1. Mg$_{3}$WN$_{4}$ (space group No. 26): HSE06 hybrid DFT theoretical E$_{g}$ (direct) 4.57 eV